Relaxed structures from a DFT study of SiF2CH3 adsorbed on Si-terminated ZrSi2(021) (axes c < a < b)

They can include metastable forms and reference structures, such as a clean host or a free molecule. Learned potentials proposed many of the starting structures, and made any amorphous part.

A slab (CF2H3Si37Zr18), relaxed in rev-vdW-DF2 with the first 30 atoms held:
61
Lattice="9.9472 0 0 -3.7619 9.2084 0 0 0 25" pbc="T T F"
Si 2.498 0.55 6
Si 4.559 3.619 6
Si 6.621 6.689 6
Si 7.399 1.712 6.352
Si -0.487 4.781 6.352
Si 1.575 7.851 6.352
Zr 9.669 0.187 7.045
Zr 1.783 3.256 7.045
Zr 3.845 6.326 7.045
Zr 4.782 1.242 7.301
Zr 6.844 4.311 7.301
Zr -1.041 7.381 7.301
Si -0.833 2.787 7.994
Si 1.229 5.856 7.994
Si 3.291 8.926 7.994
Si 2.007 0.879 8.345
Si 4.068 3.949 8.345
Si 6.13 7.018 8.345
Si 5.917 2.707 9.291
Si -1.969 5.777 9.291
Si 0.093 8.846 9.291
Si 8.756 0.8 9.642
Si 0.871 3.869 9.642
Si 2.932 6.939 9.642
Zr 3.141 2.345 10.335
Zr 5.202 5.414 10.335
Zr -2.683 8.484 10.335
Zr 6.14 0.33 10.591
Zr 8.202 3.4 10.591
Zr 0.316 6.469 10.591
Si 0.504 1.888 11.301
Si 2.576 4.961 11.273
Si 4.63 8.018 11.275
Si -0.397 9.174 11.634
Si 5.415 3.058 11.655
Si -2.483 6.11 11.656
Si 7.251 1.824 12.582
Si -0.646 4.875 12.581
Si 1.417 7.957 12.592
Si 2.274 2.957 13.021
Si 4.333 5.998 13
Si -3.578 9.054 13.024
Zr 4.594 1.386 13.601
Zr 6.632 4.455 13.645
Zr -1.246 7.5 13.604
Zr -0.406 2.499 13.907
Zr 1.677 5.558 13.862
Zr 3.737 8.622 13.867
Si 1.947 0.921 14.373
Si 3.907 4.085 14.538
Si 5.94 7.116 14.547
Si 6.997 1.945 14.913
Si -0.851 5.062 14.913
Si 1.195 8.106 14.929
F -0.073 2.253 16.377
Si 1.31 1.348 16.568
F 0.787 0.025 17.32
H 2.678 3.259 17.307
C 2.406 2.281 17.732
H 3.332 1.718 17.922
H 1.884 2.435 18.689

A slab (CF2H3Si37Zr18), relaxed in rev-vdW-DF2 with the first 30 atoms held:
61
Lattice="9.9472 0 0 -3.7619 9.2084 0 0 0 25" pbc="T T F"
Si 2.498 0.55 6
Si 4.559 3.619 6
Si 6.621 6.689 6
Si 7.399 1.712 6.352
Si -0.487 4.781 6.352
Si 1.575 7.851 6.352
Zr 9.669 0.187 7.045
Zr 1.783 3.256 7.045
Zr 3.845 6.326 7.045
Zr 4.782 1.242 7.301
Zr 6.844 4.311 7.301
Zr -1.041 7.381 7.301
Si -0.833 2.787 7.994
Si 1.229 5.856 7.994
Si 3.291 8.926 7.994
Si 2.007 0.879 8.345
Si 4.068 3.949 8.345
Si 6.13 7.018 8.345
Si 5.917 2.707 9.291
Si -1.969 5.777 9.291
Si 0.093 8.846 9.291
Si 8.756 0.8 9.642
Si 0.871 3.869 9.642
Si 2.932 6.939 9.642
Zr 3.141 2.345 10.335
Zr 5.202 5.414 10.335
Zr -2.683 8.484 10.335
Zr 6.14 0.33 10.591
Zr 8.202 3.4 10.591
Zr 0.316 6.469 10.591
Si 0.504 1.879 11.271
Si 2.572 4.954 11.279
Si 4.637 8.031 11.271
Si 5.419 3.042 11.646
Si -2.484 6.129 11.663
Si -0.429 9.19 11.663
Si 7.232 1.823 12.597
Si -0.655 4.896 12.579
Si 1.405 7.964 12.578
Si 2.244 2.907 13.02
Si 4.343 6.031 13.019
Si -3.561 9.073 12.996
Zr 4.574 1.367 13.627
Zr 6.649 4.456 13.628
Zr -1.266 7.531 13.648
Zr 1.654 5.571 13.806
Zr -0.388 2.487 13.866
Zr 3.735 8.625 13.865
Si 3.94 4.035 14.389
Si 1.806 0.977 14.544
Si 5.964 7.165 14.545
Si 7.02 1.965 14.936
Si -0.846 5.026 14.917
Si 1.211 8.091 14.916
Si 3.795 4.133 16.74
F 3.717 2.601 17.246
H 1.467 4.72 17.304
F 5.223 4.684 17.253
H 2.522 6.162 17.329
C 2.461 5.096 17.595
H 2.567 4.999 18.687

A slab (CF2H3Si37Zr18), relaxed in rev-vdW-DF2 with the first 30 atoms held:
61
Lattice="9.9472 0 0 -3.7619 9.2084 0 0 0 25" pbc="T T F"
Si 2.498 0.55 6
Si 4.559 3.619 6
Si 6.621 6.689 6
Si 7.399 1.712 6.352
Si -0.487 4.781 6.352
Si 1.575 7.851 6.352
Zr 9.669 0.187 7.045
Zr 1.783 3.256 7.045
Zr 3.845 6.326 7.045
Zr 4.782 1.242 7.301
Zr 6.844 4.311 7.301
Zr -1.041 7.381 7.301
Si -0.833 2.787 7.994
Si 1.229 5.856 7.994
Si 3.291 8.926 7.994
Si 2.007 0.879 8.345
Si 4.068 3.949 8.345
Si 6.13 7.018 8.345
Si 5.917 2.707 9.291
Si -1.969 5.777 9.291
Si 0.093 8.846 9.291
Si 8.756 0.8 9.642
Si 0.871 3.869 9.642
Si 2.932 6.939 9.642
Zr 3.141 2.345 10.335
Zr 5.202 5.414 10.335
Zr -2.683 8.484 10.335
Zr 6.14 0.33 10.591
Zr 8.202 3.4 10.591
Zr 0.316 6.469 10.591
Si 0.504 1.889 11.301
Si 2.576 4.96 11.275
Si 4.629 8.017 11.273
Si -0.396 9.176 11.634
Si 5.414 3.057 11.656
Si -2.483 6.109 11.654
Si 7.252 1.824 12.581
Si -0.646 4.875 12.582
Si 1.417 7.957 12.592
Si 2.275 2.958 13.024
Si 4.333 5.998 12.999
Si -3.578 9.054 13.021
Zr 4.595 1.386 13.604
Zr 6.631 4.454 13.645
Zr -1.246 7.5 13.6
Zr -0.405 2.5 13.907
Zr 1.679 5.558 13.867
Zr 3.736 8.623 13.863
Si 1.946 0.918 14.37
Si 3.907 4.088 14.546
Si 5.943 7.116 14.538
Si 7.002 1.943 14.913
Si -0.854 5.065 14.913
Si 1.195 8.106 14.929
F -0.046 2.284 16.379
Si 1.314 1.345 16.566
F 2.343 2.329 17.316
H 6.255 8.56 17.307
C -2.891 9.184 17.73
H -2.017 8.543 17.916
H 0.533 0.399 18.689

A slab (CF2H3Si37Zr18), relaxed in rev-vdW-DF2 with the first 30 atoms held:
61
Lattice="9.9472 0 0 -3.7619 9.2084 0 0 0 25" pbc="T T F"
Si 2.498 0.55 6
Si 4.559 3.619 6
Si 6.621 6.689 6
Si 7.399 1.712 6.352
Si -0.487 4.781 6.352
Si 1.575 7.851 6.352
Zr 9.669 0.187 7.045
Zr 1.783 3.256 7.045
Zr 3.845 6.326 7.045
Zr 4.782 1.242 7.301
Zr 6.844 4.311 7.301
Zr -1.041 7.381 7.301
Si -0.833 2.787 7.994
Si 1.229 5.856 7.994
Si 3.291 8.926 7.994
Si 2.007 0.879 8.345
Si 4.068 3.949 8.345
Si 6.13 7.018 8.345
Si 5.917 2.707 9.291
Si -1.969 5.777 9.291
Si 0.093 8.846 9.291
Si 8.756 0.8 9.642
Si 0.871 3.869 9.642
Si 2.932 6.939 9.642
Zr 3.141 2.345 10.335
Zr 5.202 5.414 10.335
Zr -2.683 8.484 10.335
Zr 6.14 0.33 10.591
Zr 8.202 3.4 10.591
Zr 0.316 6.469 10.591
Si 0.506 1.878 11.273
Si 2.566 4.958 11.301
Si 4.637 8.029 11.275
Si 5.428 3.037 11.634
Si -2.471 6.126 11.656
Si -0.42 9.178 11.654
Si 7.24 1.818 12.592
Si -0.633 4.893 12.581
Si 1.416 7.944 12.582
Si 2.246 2.915 13.021
Si 4.336 6.027 13.024
Si -3.552 9.067 12.998
Zr 4.578 1.361 13.601
Zr 6.657 4.456 13.604
Zr -1.254 7.523 13.645
Zr -0.387 2.484 13.862
Zr 1.657 5.569 13.909
Zr 3.741 8.627 13.867
Si 4.009 3.987 14.371
Si 1.82 0.976 14.537
Si 5.969 7.158 14.546
Si 7.019 1.967 14.929
Si -0.884 5.012 14.913
Si 1.208 8.134 14.913
F 2.016 5.357 16.376
Si 3.375 4.416 16.567
H 2.129 2.422 17.305
F 4.403 5.4 17.318
C 2.925 3.049 17.731
H 3.799 2.409 17.923
H 2.583 3.471 18.688
